{"compound": "Si dangling bond backed by two C and one N near the nitrided SiO2/4H-SiC(11-20) interface", "system": "0.6 Å into the 4H-SiC from interface 2, total charge 0, reaction: Si• + HF → Si-F + H", "method": "HISS + transition-state theory with a kT/h prefactor", "remark": "one path at one site in one model; not checked against measurements", "log10 k_f (k_f in s⁻¹, ZPE-corrected) at 125 °C": 3.6, "log10 k_f (k_f in s⁻¹, ZPE-corrected) at 400 °C": 7.6, "decadic logarithm of the ZPVE-corrected rate constant of the reverse reaction in s⁻¹ at 125 °C": -11.4, "decadic logarithm of the ZPVE-corrected rate constant of the reverse reaction in s⁻¹ at 400 °C": -1.2}
{"compound": "O-vacancy defect near the interface of an amorphous SiO2 film on amorphous InGaZnO4", "system": "0.7 Å into the amorphous InGaZnO4 from interface 2, total charge +1, reaction: H in the O vacancy → the vacancy + H on a nearby anion", "method": "r2SCAN + transition-state theory with a kT/h prefactor", "remark": "one path at one site in one model; the reactants have a lower arrangement; not checked against measurements", "log10 k_f (k_f in s⁻¹, ZPE-corrected) at 125 °C": -2.1, "log10 k_f (k_f in s⁻¹, ZPE-corrected) at 400 °C": 4.3}
{"compound": "a Si dangling bond (backed by three O) near the interface of SiO2 on Si(001)", "system": "3.1 Å into the amorphous SiO2 from interface 1, total charge 0, reaction: Si• + H2 → Si-H + H", "method": "HISS + transition-state theory with a kT/h prefactor", "remark": "one path at one site in one model; the same calculation in HSE06 missed its lab check", "log10 k_f (k_f in s⁻¹, ZPE-corrected) at 125 °C": 8.1, "log10 k_f (k_f in s⁻¹, ZPE-corrected) at 400 °C": 10.3}
{"compound": "N3≡Ga• dangling bond near the Si3N4/GaN polar-face interfaces", "system": "0.6 Å into the GaN from interface 1, the Ga face, (0001), of GaN against Si3N4, total charge 0, reaction: Ga-H → bare Ga + H on a nearby anion", "method": "HSE06 + transition-state theory with a kT/h prefactor", "remark": "one path at one site in one model; a route with other bond changes is lower; not checked against measurements", "log10 k_f (k_f in s⁻¹, ZPE-corrected) at 125 °C": -19.7, "log10 k_f (k_f in s⁻¹, ZPE-corrected) at 400 °C": -6.1, "decadic logarithm of the ZPVE-corrected rate constant of the reverse reaction in s⁻¹ at 125 °C": -1.9, "decadic logarithm of the ZPVE-corrected rate constant of the reverse reaction in s⁻¹ at 400 °C": 4.4}
{"compound": "O vacancy close to the interface of a HfO2/SiO2 gate stack on Si0.75Ge0.25(001) biaxially strained to match Si", "system": "0.3 Å into the Si0.75Ge0.25 from interface 1, the upper (001) face of Si0.75Ge0.25 against SiO2, total charge 0, reaction: Si-Si + HF → Si-F + H-Si", "method": "HSE06 + transition-state theory with a kT/h prefactor", "remark": "one path at one site in one model; not checked against measurements", "log10 k_f (k_f in s⁻¹, ZPE-corrected) at 125 °C": -1.7, "log10 k_f (k_f in s⁻¹, ZPE-corrected) at 400 °C": 4.5, "decadic logarithm of the ZPVE-corrected rate constant of the reverse reaction in s⁻¹ at 125 °C": -8.4, "decadic logarithm of the ZPVE-corrected rate constant of the reverse reaction in s⁻¹ at 400 °C": 0.5}